Compound, Space group, Method, Cohesive energy by diffusion Monte Carlo [eV per atom]
Zr(HPO4)F2, P-1, diffusion Monte Carlo on cohesion (with LDA's fixed nodes), 5.57